ωB97M(2)//PBE0-D3(BJ) run on gas-phase reaction Si(iBu)(NMe2)3 → SiH(NMe2)3 + Me2C=CH2 (remark: not checked against measurements) finished: ΔH_rxn at 298 K = 108.3 kJ/mol
DD-RSH-CAM run on ceria (CeO2), F substitutional on O (FO) finished: dNN(F–Ce) at q = +1 = 2.47 Å, magnitude of the F displacement from its lattice site for defect charge +1 = 0.00 Å, dNN(F–Ce) at q = 0 = 2.46 Å, magnitude of the F displacement from its lattice site for defect charge 0 = 0.04 Å
harmonic transition-state theory on optB88-vdW//rev-vdW-DF2 run on CH3F* → CH3* + F* on Cu(111) (remark: the same calculation in rev-vdW-DF2 missed its lab check on barriers) finished: log10(kf/s⁻¹) at 200 °C = 0.5, log10(kf/s⁻¹) at 300 °C = 2.7, log10(kf/s⁻¹) at 400 °C = 4.3, log10 of the backward rate constant in site⁻¹ s⁻¹ at 300 °C and unit coverages = 1.6, log₁₀ of the surface reaction probability per collision from the gas phase at 300 °C = -9.5
r²SCAN with HSE06 band edges run on zircon-type ZrSiO4, Y substitutional on Si (YSi), at the chemical-potential limit giving the lowest formation energy, Δμ(Y) = -8.33 eV, Δμ(Si) = -7.11 eV (elemental references) (remark: not converged with the cell's size; not checked against measurements) finished: E_form at the VBM (q = +3) = 2.44 eV, E_form at the VBM (q = +2) = 2.77 eV, E_form at the VBM (q = -1) = 7.36 eV, defect formation energy with EF halfway between the VBM and CBM = 4.13 eV